Ag3Cl6CuNa2 (C2); B3PW91 (remark: doubtful: it includes the strain energy of another functional's geometry); energy of mixing from CuAgCl2 and NaAgCl2 in the P-4m2 structure -0.993 meV/atom